When interstitial nitrogen atom at a 30° Shockley partial dislocation in Si (#227) (Burgers vector 1/6⟨112⟩, line along ⟨110⟩, glide plane (111), core structure: glide set, with its core atoms paired along the line, one defect per 15.4 Å of line) is calculated with r2SCAN meta-GGA, the distance from N to its nearest atom (at the core, charge 0) is 1.74 Å, the Löwdin charge of N (at the core, charge 0) is -0.93 e, the Hirshfeld moment of N (at the core, charge 0) is 0.03 μB, the distance of its best site from the core's centre (charge 0) is 0.8 Å and the excess Voronoi volume of its best site in the clean core (charge 0) is 1.3 %.